First-principles data

RPBE run on HoCo2Ge2 (I4/mmm), (001) surface (remark: on the Ho side of (001), next to Ho) finished: final-state energy EFS for H₂ dissociation (adjacent fragments, RPBE) = -0.22 eV
RPBE run on Pt4Ag (R-3m), (0001) surface (remark: on the Pt side of (0001), next to Pt) finished: final-state energy EFS for H₂ dissociation (adjacent fragments, RPBE) = -0.57 eV
RPBE run on (001)-oriented Co2Si-type Sr₂Ge surface (remark: on (001), next to Ge and Sr) finished: final-state energy EFS for H₂ dissociation (adjacent fragments, RPBE) = -0.35 eV
RPBE run on (121)-oriented orthorhombic Hf₃Cu₄Si₄ surface (Immm) (remark: on (121), next to Cu, Hf and Si) finished: final-state energy EFS for H₂ dissociation (adjacent fragments, RPBE) = -0.37 eV
RPBE run on Er2TeS (R3m), (01-12) surface (remark: on the Er side of (01−12), next to Er) finished: final-state energy EFS for H₂ dissociation (adjacent fragments, RPBE) = -1.37 eV
RPBE run on Pt2Cu (P-3m1), (0001) surface (remark: on (0001), next to Pt) finished: final-state energy EFS for H₂ dissociation (adjacent fragments, RPBE) = -0.30 eV
RPBE run on DyEr3 (P63/mmc), (0001) surface (remark: on (0001), next to Dy and Er) finished: final-state energy EFS for H₂ dissociation (adjacent fragments, RPBE) = -1.75 eV